formula & symmetry & method & result & experiment \\
\hline
BeF2 & P42/mmc, No. 131 & PBE & crystallographic density Dx 1.27 g/cm^3; signed distance to the hull of all other phases (positive above) 62 meV per atom; E_coh 5.21 eV per atom & BeF2 (amorphous, glass): density 1.99 g/cm³; BeF2 (phase not stated): cohesive energy 5.187 eV per atom \\
YMg3As3 & R3m, No. 160 & r2SCAN+rVV10 & average volume per atom 24 Å³ per atom & - \\